Calculated properties

compound & symmetry & system & method & remark & result \\
\hline
orthorhombic Ru$_{3}$Co$_{4}$Ni & Amm2 & in the unit cell of Fe$_{3}$Co$_{4}$Ni & revPBE & - & computed band gap 0.00 eV \\
rhombohedral ZnPbSTe & R3m & - & DFT (LDA) & doubtful: it relaxed to a cell whose proportions differ from the given one's by over 8%; without LO-TO splitting & highest-frequency Γ mode without LO–TO splitting 202 cm⁻¹ \\